Computed values

We ran DFT (PBE) on MgSnS2 (space group P4/mmm, No. 123) (remark: doubtful: it includes the strain energy of another functional's geometry) and found that its E_form is -0.81 eV per atom.
When Er4CrGa12 (space group Im-3m, No. 229) is calculated with DFT (PBE), the mean atomic volume is 18.6 Å³ per atom.